First-principles data

According to r2SCAN+rVV10, an isolated Ru adatom on Pt(111) under 3% biaxial compressive strain has a distance to the closest Pt atom at the energetically most favorable site of 2.49 Å, a perpendicular height over the clean surface's highest atom, in the most favorable site of 1.94 Å, a net atomic charge from Bader analysis at the most stable site of 0.57 e, an absolute Hirshfeld spin moment of the adatom at its most stable site of 2.90 μ_B and an energy cost of moving from the fcc to the hcp hollow of 0.063 eV.